Computed values

At the r2SCAN molecular dynamics level, the recoil ejection of HfCl2 from the surface of amorphous HfO2 initially with 6.7 OH per nm², after 3.3 per nm² of the OH were replaced with Cl (kick along the outward normal to the group HfCl2 as a whole with ligands that it shared with its neighbours, which has 5 Hf-O and 2 Cl-Hf bonds to the surface and whose Hf lies 3.39 Å below the highest atom, 1.19 nm² cell at 0 K, one trajectory after a recoil of 19.18 eV, the departing fragment being the kicked atoms with any ligands that hung on them, less any that have broken away) (remark: may be off, as the trajectory didn't conserve energy well; a learned potential made the glass) shows a Δz_frag at t = 14.8 fs of 0.55 Å, a Δz_frag at t = 29.8 fs of 1.04 Å, a Δz_frag at t = 46.3 fs of 1.51 Å, a Δz_frag at t = 67.3 fs of 2.02 Å, a Δz_frag at t = 88.3 fs of 2.50 Å and a Δz_frag at t = 112.3 fs of 3.01 Å.